DFT-LDA predicts that wurtzite AlN containing 33.3 at.% scandium relative to total cations ((0001) film, -2% biaxial strain, one Al32Sc16N48 SQS) (remark: the same calculation in r2SCAN+rVV10 missed its lab check) has an electromechanical coupling kt² of 13.5 %.

r2SCAN meta-GGA predicts that a regular O atom near the interface of amorphous Al2O3 on amorphous InGaZnO4 (0.2 Å into the amorphous InGaZnO4 from interface 1, total charge +1, reaction: O-H → H on another O, sought towards the channel's middle) (remark: one path at one site in one model; not checked against measurements) has a forward barrier of 0.11 eV, a reverse barrier of 0.32 eV and a reaction energy (final less initial state) of -0.21 eV.